Q: What does r2SCAN meta-GGA give for the Hf-Ni-Os compound HfNiOs2 (space group #123)?
A: The net spin moment is 0.00 Bohr magnetons per atom.

Q: What does r2SCAN meta-GGA give for Ba3FeRu2O9 (space group P63/mmc)?
A: The net spin moment is 0.00 Bohr magnetons per atom.

Q: What does r2SCAN meta-GGA give for NaScTi2O6 (sodium scandium titanium oxide) (space group #148)?
A: The density is 3.77 g/cm³, the E_compound − E_competing phases is 17 meV/atom and the cohesive energy (E_coh) is 6.42 eV/atom.

Task: estimate the r2SCAN meta-GGA result for Sc3GeB (space group #65).
Answer: heat of formation -0.54 eV/atom

Task: estimate the r2SCAN meta-GGA result for K2Cu2HfSe4 (space group C2/m).
Answer: heat of formation -1.15 eV/atom

Task: estimate the r2SCAN meta-GGA result for Ba2Be2SnO6 (barium beryllium tin oxide) (space group #166).
Answer: r2SCAN high-frequency relative permittivity 3.62

Q: What does r2SCAN meta-GGA give for NpPd2Ge2 (neptunium palladium germanide) (space group #11)?
A: The largest local moment is 3.85 Bohr magnetons, the μ0M is 0.00 T, the abs((N_↑ − N_↓)/(N_↑ + N_↓)) at EF is 0.0 % and the magnetic energy difference ΔE = E_other − EFM (lowest-energy other order) is -16 meV per magnetic atom.

Q: What does r2SCAN meta-GGA give for SrTc2N4 (space group Cmm2)?
A: The net spin moment is 0.00 Bohr magnetons per atom.

Q: What does r2SCAN meta-GGA give for the Y-Mg-Cu compound YMgCu4 (space group #216)?
A: The bulk modulus B0 is 103 GPa.

Q: What does r²SCAN+D4 give for S2O3Br3 (space group #5)?
A: The average volume per atom is 24.5 Å3/atom.

Q: What does r2SCAN meta-GGA give for α-Ca?
A: The K0 is 18 GPa, the shear modulus G is 9 GPa and the Young's modulus E is 23 GPa.
As measured, it has a bulk modulus of 18.3 GPa (fcc), a shear modulus of 8 GPa and a Young's modulus of 20.7 GPa.

Task: estimate the DFT (PBEsol) result for YCoC (yttrium cobalt carbide) (space group #131) (remark: the magnetic order is undecided).
Answer: net spin moment 0.12 Bohr magnetons per atom

Q: What does PBEsol+DMFT at 600 K with a fixed double counting give for V2Mn4AlAs (vanadium manganese aluminum arsenide) (space group #123) (double counting: fixed, kelvin: 600)?
A: The smaller of the magnetic-ion shares of the valence and conduction band edge states in DMFT, taken as 0 when no gap exists or a wide band sets it is 0.0 %.

Task: estimate the r2SCAN meta-GGA result for ThCl2F2 (space group #141).
Answer: heat of formation -3.47 eV/atom

Task: estimate the r2SCAN meta-GGA result for the Co-Mo-Ga compound Co2MoGa (space group #225).
Answer: density 9.37 g/cm³, E_compound − E_competing phases 49 meV/atom, cohesive energy (E_coh) 4.56 eV/atom and density of states at the Fermi level 0.67 per eV per atom

Task: estimate the r2SCAN meta-GGA result for Sm2Rh2CdH2 (samarium rhodium cadmium hydride) (space group #127).
Answer: heat of formation -0.64 eV/atom